DFT results

With r2SCAN+rVV10, we obtain for the reaction GeH4(g) + H* → GeH3* + H2(g) (exchange with a surface group; the molecule's Ge atom gives one of its own H atoms to the leaving group, and takes the surface's) at a surface Sn atom next to Ge on Ge(001)-(2×1)-H surface (lateral cell area of 2.56 nm²) a minimum possible magnitude of the imaginary frequency at the saddle point of 1145 cm-1. Calculations on interstitial Ni in amorphous GeSe (midgap Fermi level) with DD-PBE0 on r2SCAN geometries (remark: not checked against measurements; a learned potential made the glass) yield a thermodynamically stable charge state of 0.00 e.